Computed values

## a shorted capacitor of polar (Pca21) ZrO2 (001) between O-ended IrO2(100) electrodes, 8 cation planes thick, rutile IrO2 strained to fit the film, single domain, polarization counted from cubic fluorite, polarized from bottom to top, with one O moved from the film's outermost layer into the electrode at the bottom interface, one per 80 Å², neutral cell
r²SCAN+rVV10 results
remark: not checked against measurements; an electrode reconstructed; the film didn't stay uniform, so its phase and any polarization are only the starting ones
distance between the vacant site and its nearest Zr neighbour in the relaxed structure: 2.07 Å
distance between the vacant site and its nearest O neighbour in the relaxed structure: 2.04 Å
distance between the vacant site and its nearest Ir neighbour in the relaxed structure: 1.45 Å
distance from the moved O to the nearest O (after relaxation): 1.36 Å
optimised nearest-neighbour separation of the displaced oxygen from iridium: 1.84 Å

## amorphous In2O3, In atom (bonded to 6 O at 2.12 to 2.29 Å), defect-free, quenched sample 6
r²SCAN with semicore states results
remark: such values missed their lab check, which had only other elements; a learned potential made the glass; the sign means little, as η is near 1
¹¹⁵In quadrupolar coupling constant C_Q: 164 MHz

## non-crystalline SiO₂ with 4.1 F atoms per square nanometre, ligand transfer F* + NbCl5 → Cl* + NbFCl4, which hands Cl to a top Si atom (originally bonded to 3 O and 1 F), 1.45 nm² cell
rev-vdW-DF2//r²SCAN+rVV10 results
remark: r2SCAN+rVV10 missed its lab check on barriers; one patch of a glass that a learned potential made; the surface is metastable, as it has a lower form
E(TS) − E(adsorbed state): 1.23 eV
transition state energy with respect to the separated reactants: 0.70 eV
ETS − E_products(ads): 0.70 eV
largest cumulative energy rise from any state to a later one on the reaction and desorption pathway: 1.23 eV

## CuAu-I ordered InGaAs2 (P-4m2), Sn on In's site next to a vacancy of In, an ordered alloy, in its lowest form at each charge
DD-r²SCAN results
remark: the spin is unsure; not checked against measurements
(0/1-) CTL above the VBM: 0.21 eV
∂(ε(0/-1) − E_VBM)/∂P: -29 meV/GPa
pressure coefficient of EC − ε(0/-1): 128 meV/GPa

## CF₃C(O)₂CHC(CF₃)O on Ir(100)
RPBE//rev-vdW-DF2 results
remark: the same calculation in rev-vdW-DF2 missed its lab check
formation energy (gas-phase reference states: H₂O, CH₄, HF, H₂): 12.64 eV

## Sc in place of one Si atom 3.1 Å below the Ni-terminated δ-Ni2Si(100) surface, axes b < a < c
rev-vdW-DF2 results
remark: run without spin, though it may be magnetic; metastable, as a structure with a displaced host atom lies lower
Sc z-coordinate relative to the top atoms of the clean slab (positive towards vacuum): -2.92 Å
Sc offset from the lattice site: 0.15 Å
distance from the scandium atom to its nearest nickel neighbor: 2.41 Å
Bader charge of the scandium atom: 1.31 e
maximum displacement of the host atoms: 0.31 Å

## Me-amd(ads) → CH₃NC(CH₃)NCH₂(ads) + H(ads) on CoSi₂(110) with Co/Si termination, Me-amd: N,N'-dimethylacetamidinate
harmonic transition-state theory on r²SCAN+rVV10//rev-vdW-DF2 results
remark: the same calculation in rev-vdW-DF2 missed its lab check on barriers
log10(kf/s⁻¹) at 200 °C: 4.3
log10(kf/s⁻¹) at 300 °C: 5.7
log10(kf/s⁻¹) at 400 °C: 6.7
log10(k_rev/s⁻¹) at 300 °C, per site at unit coverages: 2.3

## wet-etch step in which HF in water breaks the Ge-O bond of the GeO₂ cluster model Ge(OH)₃-OGe(OH)₃, 4 further explicit waters, etchant at 1 mol/L, associative path
PBE0-D3(BJ)/SMD//B3LYP-D4 results
remark: this method missed its lab check; the change with temperature is unreliable
log10 k (Eyring, per bond, k in s⁻¹, 80 °C, 1 M etchant): 5.5

## O vacancy close to the Si(001)/Al₂O₃ interface, 1.0 Å into the amorphous Al2O3 from interface 2, the lower (001) face of Si against Al2O3, at a site bonded to 2 Al + 1 Si
HISS results
remark: one site in one model; one charge is only metastable; a nearby site is lower; a lower state of another sort isn't counted; a lower structure may be missing; the same calculation in HSE06 missed its lab check
Fermi energy relative to the Si VBM at which charge states +2 and 0 are equally stable: -0.26 eV

## fluorinated wurtzite ZnO(10-10), with 11.9 F per nm², surface O atom (bonded to 3 Zn; 2.7 Å below the adsorbate-free surface's top heavy atom) beside reacted GaMe3 (split into C2H6Ga (on F and O) and CH3 (on Zn)), coverage 0.75 per nm²
r²SCAN ΔSCF on r²SCAN+rVV10 geometries results
remark: its lab check passed, but had no case like this; the surface is metastable, as it has a lower form; other products may be lower
O 1s BE (vs. E_vac of the adsorbate-free surface, one-point calibration to experiment): 536.15 eV
oxygen 1s core-electron binding energy shift (ΔCEBE) from the same level in the substrate: -1.02 eV
O 1s core-level shift excluding final-state screening, relative to the same line of the substrate: -1.21 eV
final-state contribution to the O 1s core-level shift relative to the substrate peak: 0.19 eV

## alpha-aluminum(III) oxide (#167), point defect Co_Al, charge +1, spin 1/2, about C3 symmetry, nucleus: Co with 6 O at 1.86 to 1.90 Å, part of the defect and with the most spin
r²SCAN on HSE06 geometries results
remark: not checked against measurements
⁵⁹Co nuclear quadrupole coupling constant: 129 MHz

## H_i in the interfacial region of Si₃N₄ on Si(111), 0.3 Å into the Si from interface 1, bonded to 1 N at charge +1, bonded to 1 Si at charge -1
r2SCAN results
remark: one site in one model; one charge is only metastable; its depth differs with its charge; the same calculation in HSE06 missed its lab check
Fermi energy relative to the Si VBM at which charge states +1 and 0 are equally stable: 1.23 eV
Fermi energy relative to the Si VBM at which charge states +1 and -1 are equally stable: 1.15 eV

## diamond(100)-(2×1), with one H on each dimer atom, after replacing 1.0 H per nm² by F, 1.01 nm² cell
r²SCAN+rVV10 results
number of broken back bonds per cell: 0

## amorphous gallium zinc oxide with an atomic Ga:Zn ratio of 1:5, O atom (bonded to 3 Zn; to 1 Ga and 3 Zn without the defect; 1.99 Å from the defect) at an O vacancy (charge +2; the missing O was bonded to 1 Ga and 2 Zn; nearest metals Zn at 1.8 Å, Zn at 1.8 Å, Ga at 2.9 Å, Zn at 3.1 Å and Zn at 3.5 Å)
r2SCAN results
remark: such values missed their lab check; a learned potential made the glass
¹⁷O quadrupolar coupling constant C_Q: 3.74 MHz
electric field gradient asymmetry parameter: 0.04

## bare AlN(10-10), ordered monolayer of the amine C18H39N (R-NH2 → RNH2*, R = octadecyl), 4.32 molecules per nm², 2 per cell
r²SCAN+rVV10 on rev-vdW-DF2 geometries results
remark: this kind of calculation missed its lab check; such changes were mostly too negative; protons moved, so the layer isn't quite the equation's product
work function shift relative to the uncoated surface, from the vacuum potential step in the absence of band bending: -0.43 eV

## a-Al₂O₃/β-Ga₂O₃(2̄01), Ga atom (bonded to 4 O at 1.81 to 2.19 Å; 3.0 Å from the defect's centre; 4.3 Å into the β-Ga2O3 from the interface) at an O vacancy (charge +2; 3.1 Å into the β-Ga2O3 from the interface) in a stack
PBEsol ΔSCF on HSE06 geometries results
remark: atoms' shifts narrowly missed their lab check; one small model of the interface; the glass has partly ordered
XPS binding-energy shift of Ga 2p from the same atom's defect-free value: 1.00 eV
ΔEB^initial(Ga 2p) vs. the same atom without the defect: 1.06 eV
final-state (screening) contribution to the Ga 2p binding energy shift relative to the same atom in the defect-free structure: -0.06 eV

## bond cleavage in Ta(CH₃)₃(NH₂)Cl₂* yielding Ta(CH₃)₃(NH)Cl₂* + H* on ε-TaN(101̄1) terminated by N atoms
rev-vdW-DF2 results
remark: this method missed its lab check; a bond is so stretched that an adsorbate may be little more than its pieces; a pose with a barely broken bond is lower
forward activation barrier from the adsorbed reactant: 2.09 eV

## Si(110) surface with each outermost Si atom capped by one H atom, surface Si atom (bonded to H and 2 Si, and to O of the adsorbate; 1.3 Å above the adsorbate-free surface's top heavy atom) beside reacted H2O2 (split into 2 × OH (on Si)), coverage 0.80 per nm²
PBEsol ΔSCF on r²SCAN+rVV10 geometries results
remark: other products may be lower
Si 2p3/2 BE (vs. E_vac of the adsorbate-free surface, one-point calibration to experiment): 105.28 eV
silicon 2p3/2 core-electron binding energy shift (ΔCEBE) from the same level in the substrate: 1.25 eV

## amorphous Ga-Zn oxide (Ga:Zn = 5:1), Ga atom (bonded to 5 O; 3.55 Å from the defect) at interstitial H (charge -1; as H on metal; nearest metals Ga at 1.5 Å, Ga at 2.7 Å, Ga at 2.8 Å, Ga at 3.2 Å and Zn at 3.4 Å)
r2SCAN results
remark: such values missed their lab check; a learned potential made the glass; usually not the lowest form at this charge
⁷¹Ga quadrupolar coupling constant C_Q: -25.7 MHz
electric field gradient asymmetry parameter: 0.40

## neutral aqueous hydrolysis of Si(OH)F₂–OSiH₃ (a cluster mimicking SiO₂) at the Si–O bond, 4 further explicit waters, in pure water, associative path
ωB97M-V/SMD//B3LYP-D4 results
remark: this method missed its lab check
relative electronic energy of intermediate 3 (adduct, separated reactants as zero): -22.7 kJ mol⁻¹
TS4 electronic energy relative to infinitely separated reactants (Si-O bond scission): -24.0 kJ mol⁻¹
electronic energy ΔE of the product complex referenced to the free reactants: -37.9 kJ mol⁻¹

## C-type yttrium sesquioxide, Hf_Y-N_O pair, charge -1, spin 1/2, on the Y site with 6 O at a mean 2.28 Å, about C1 symmetry, nucleus: Y with 6 O at 2.25 to 2.38 Å, 3.8 Å from the atom with the most spin
HSE06 results
remark: hardly checked against measurements for such a metal; the orbital term is left out, and may be large; the isotropic part lacks core polarization
⁸⁹Y isotropic hyperfine coupling constant: -22.1 MHz
⁸⁹Y uniaxial hyperfine constant (A∥ − a_iso)/2: -2.61 MHz

## polar orthorhombic (Pca21) HfO2 with Ca on 3.12% of the cation sites and Nb on 6.25% of the cation sites, stress-free, one quasi-random Hf29Nb2CaO64 cell, uniform polarization reversal with the polar and spacer layers swapping roles
r²SCAN+rVV10 results
remark: not checked against measurements; another path to the same state is lower
polarization reversal barrier: 83.1 meV per formula unit

## adsorbed CF₃C(O)CC(CF₃)O → adsorbed CF₂C(O)CC(CF₃)O + adsorbed F on θ-CuAl₂(101) with Al/Cu termination
optB88-vdW//rev-vdW-DF2 results
remark: not checked against measurements
reaction energy at infinite separation of the adsorbed species: -1.40 eV

## a-InGaZnO (In:Ga:Zn = 10:1:1), In atom (bonded to 6 O; to 5 O without the defect; 3.16 Å from the defect) at interstitial H (charge -1; as a hydroxyl; nearest metals Ga at 2.7 Å, Zn at 2.7 Å, In at 2.8 Å, In at 3.0 Å and In at 3.2 Å)
HSE06 on r²SCAN geometries results
remark: such values missed their lab check, which had only other elements; a learned potential made the glass; it may ionize in a larger cell; metals trap two of the electrons, and in HSE06 such forms are almost never as stable as charge +1; includes a lasting rearrangement of the glass
¹¹⁵In quadrupolar coupling constant C_Q: 233 MHz